According to r2SCAN, interstitial O at the Σ3 (112)[1-10] symmetric tilt grain boundary in L12 Al3Sc (1.22 solute atoms per nm²) has a min. O-Al interatomic distance, d_min of 1.82 angstrom, a min. O-Sc interatomic distance, d_min of 2.08 angstrom, a Q_Bader of solute O of -1.75 e and a dilation normal to the GB plane relative to the clean GB of 0.12 angstrom.
At the r2SCAN level, the Cl-O pair (Cl on Ni's site and O off-centre on a vacant Ni site) in NiAl in Pm-3m (CsCl type structure, 108-site supercell, 5.19 Å apart, on lattice sites 4.05 Å apart, sharing no host neighbours, O beside 4 Al and 1 Ni) shows a closest O-Al contact of 1.96 angstrom and a displacement of O from the ideal lattice site of 1.16 angstrom.